Sn_Si substitutional impurity at the TiN(001)∥Si(001) interface, areal density 1.35 × 10¹⁴ cm⁻²
functional: r²SCAN
remark: an idealized interface; this method failed its lab check
n-type Schottky barrier height: 0.53 eV
hole Schottky barrier height: 0.25 eV

LaMg(110) (Pm-3m) on a BP(110) (F-43m) substrate
functional: r2SCAN+rVV10
shortest interatomic distance across the interface: 2.35 Å
interfacial dipole energy: -2.05 eV

C2/c ZnSiO3(100) on R-3m Sr3P2O8(0001)
functional: r2SCAN+rVV10 with HSE06 band edges
band offset VBM(ZnSiO3) − VBM(Sr3P2O8): -0.21 eV
band offset CBM(ZnSiO3) − CBM(Sr3P2O8): -2.19 eV

single-layer GaTe supported on In(101)
functional: r2SCAN+rVV10
ideal work of separation (unrelaxed): 0.337 J/m²
out-of-plane spacing between the 2D layer and the electrode: 3.413 Å
contact work function: 3.901 eV
vacuum level shift on adding the 2D layer: 0.033 eV

P4/mmm FePd(001) on Fm-3m SnF3(100)
functional: r2SCAN+rVV10
remark: this method failed a lab check: work of separation
work of interfacial separation: 1.93 J/m²

crystalline Sc electrode on amorphous ZrO2, interfacial oxygen 2 nm⁻²
functional: r²SCAN
remark: a learned potential made the glass
metal work function after separation from the dielectric: 3.332 eV
work of separation W_sep without relaxation: 5.073 J/m²

Pbcn FeAl3Si2(001) on Pna21 BiInO3(110)
functional: r2SCAN+rVV10
remark: this method failed a lab check: work of separation
work of interfacial separation: 3.17 J/m²

CoSn(10-10) (P6/mmm) on a SiO2(100) (P43212) substrate
functional: r2SCAN+rVV10 with HSE06 band edges
remark: this method failed a lab check: a barrier's change between two metals on one substrate
barrier height ΦBn: 4.27 eV
barrier height ΦBp: 3.32 eV

MgSe(100) (Fm-3m) on a PdSe(001) (P42/mbc) substrate
functional: r2SCAN+rVV10
work of interfacial separation: 0.89 J/m²
shortest interatomic distance across the interface: 2.51 Å
interfacial dipole energy: -0.64 eV

Fm-3m Co2FeSi(111) on Ccce AuSn4(001)
functional: r2SCAN+rVV10
shortest interatomic distance across the interface: 2.56 Å

crystalline ScZrC2 electrode on amorphous HfO2, interfacial oxygen 7 nm⁻²
functional: r²SCAN
remark: a learned potential made the glass; this method failed its lab check
effective workfunction Φ_eff: 4.663 eV

Nb(110)/polar orthorhombic hafnia-type HfO2(100)
functional: r2SCAN+rVV10 with HSE06 band edges
barrier height ΦBn: 1.73 eV

amorphous B2Hf2O7 deposited on SiGe3
functional: dielectric-dependent PBE0
remark: a learned potential made the glass; this method failed its lab check
calculated band gap of the dielectric: 7.323 eV

ErPt3/Si(100) contact
functional: r2SCAN with HSE06 band edges
remark: this method failed its lab check; 4f levels left out
barrier height ΦBn: 0.57 eV
barrier height ΦBp: 0.55 eV

MgH2(110) (P42/mnm)/YCuO2(11-22) (P63/mmc) junction
functional: r2SCAN+rVV10 with HSE06 band edges
band offset VBM(MgH2) − VBM(YCuO2): -0.39 eV
band offset CBM(MgH2) − CBM(YCuO2): 0.56 eV

Fd-3m LiGa(111) on F-43m SiGe(110)
functional: r2SCAN+rVV10
shortest interatomic distance across the interface: 2.44 Å
interfacial dipole energy: -1.71 eV

Fe(110) (Im-3m) on a Zr3Te(110) (I-4) substrate
functional: r2SCAN+rVV10
work of interfacial separation: 4.19 J/m²
shortest interatomic distance across the interface: 2.21 Å
work function difference (Fe minus Zr3Te): 1.50 eV

CaBr2(110) (Pnnm) on a B(10-11) (R-3m) substrate
functional: r2SCAN+rVV10
shortest interatomic distance across the interface: 2.01 Å

junction between InAs1−xPx (x = 0.1875) and InAs1−xPx (x = 0.3125), pseudomorphic on GaSb(001)
functional: HSE06 + SOC
band offset CBM(InAs0.6875P0.3125) − CBM(InAs0.8125P0.1875): 0.054 eV
band offset VBM(InAs0.8125P0.1875) − VBM(InAs0.6875P0.3125): 0.025 eV
calculated energy gap of InAs0.8125P0.1875: 0.393 eV
calculated energy gap of InAs0.6875P0.3125: 0.472 eV

junction between PbZrO3 and LaAlxY1−xO3 (x = 0.5), pseudomorphic on PbZrO3(001)
functional: a dielectric-dependent hybrid + SOC
remark: this method failed a lab check: barrier for electrons
band offset CBM(LaAl0.5Y0.5O3) − CBM(PbZrO3): 2.166 eV

ScIn3/3C-SiC(110) contact
functional: r²SCAN
interfacial energy: 1.73 J/m²

Pnnm CrB4(001) on F-43m BP(110)
functional: r2SCAN+rVV10 with HSE06 band edges
remark: this method failed a lab check: a barrier's change between two metals on one substrate
barrier height ΦBn: 1.57 eV
barrier height ΦBp: 0.38 eV

I-4 Cu2ZnSnS4(100) on P63mc ZnO(11-20)
functional: r2SCAN+rVV10
work of interfacial separation: 0.70 J/m²
shortest interatomic distance across the interface: 1.74 Å
interfacial dipole energy: 0.36 eV

Au2Pb/6H-SiC(0001) contact
functional: r²SCAN
interfacial energy: 1.29 J/m²

amorphous Si0.8Ta0.2O2.1 deposited on GaSb
functional: dielectric-dependent PBE0
remark: a learned potential made the glass; this method failed its lab check
calculated band gap of the dielectric: 8.245 eV

amorphous La0.8Ta0.2O1.7 on GaN
functional: r²SCAN
remark: a learned potential made the glass
insulator density: 6.634 g/cm³
electronic contribution to the insulator's dielectric constant: 4.224

2D heterostructure WS2/MoTe2
functional: r2SCAN+rVV10 with HSE06 band edges
remark: this method failed a lab check: barrier for holes
band offset VBM(MoTe2) − VBM(WS2): 0.738 eV

amorphous Si3N4 on GaN
functional: r²SCAN
remark: a learned potential made the glass
insulator density: 2.773 g/cm³
electronic contribution to the insulator's dielectric constant: 3.871

V2AlC(0001) (P63/mmc) on a ScAl3(111) (Pm-3m) substrate
functional: r2SCAN+rVV10
work of interfacial separation: 4.65 J/m²
shortest interatomic distance across the interface: 2.72 Å
work function difference (V2AlC minus ScAl3): 0.54 eV

amorphous La0.9B0.1O1.5 on 4H-SiC
functional: r2SCAN with hybrid band edges
remark: a learned potential made the glass; this method failed a lab check: barrier for electrons
conduction-edge offset (barrier for electrons): 0.01 eV

In(101) on Sr-ended SrZrO3(101) (orthorhombic perovskite structure)
functional: r2SCAN+rVV10
vertical distance across the interface: 2.76 Å

Ti in place of Co at the interface of CoSi2(001) on Si(001), sevenfold, 1.69×10¹⁴ per cm²
functional: r²SCAN
remark: another sort of site lies lower; a lone dopant may differ; an idealized interface; this method failed its lab check
n-type Schottky barrier height: 0.34 eV
hole Schottky barrier height: 0.43 eV